Calculated properties

rock-salt SiC (Fm-3m) by GFN1-xTB (tight binding) -> structural energy difference relative to the P3m1 form 162.7 meV atom⁻¹